Computed values

Q: What does rev-vdW-DF2 give for a (1 1 0)-oriented surface of Ge1 Mg1 P2 (No. 122) (8.2 Å film)?
A: The ionisation energy is 5.52 eV.